Calculated properties

Calculations on a neutral Cu interstitial in BaPtBiO6 in P312 (27-atom cell, from the pure elements) with SevenNet-l3i5 (machine-learned potential) yield an E$_{form}$ of -0.85 eV.